First-principles data

## P transport along the coincidence interface of Cu(111) with β-Si3N4(0001), matched at 9:1 surface cells, rotated by 0°, Si3N4 strained by -0.3% and -0.3%
GGA-PBEsol results
remark: the same calculation in r2SCAN missed its lab check; an idealized interface; may depend on the cell's width
phosphorus interstitial or interstitialcy migration barrier in the [-101] direction: 1.51 eV
phosphorus interstitial or interstitialcy migration barrier in the [1-21] direction: 1.51 eV

## P transport along the coincidence interface of Cu(111) with TaN(0001) of WC type, Ta-terminated, matched at 4:3 surface cells, rotated by 30°, TaN strained by -0.6% and -0.6%
GGA-PBEsol results
remark: the same calculation in r2SCAN missed its lab check; an idealized interface; may depend on the cell's width
phosphorus interstitial or interstitialcy migration barrier in the [-101] direction: 1.20 eV
phosphorus interstitial or interstitialcy migration barrier in the [1-21] direction: 1.20 eV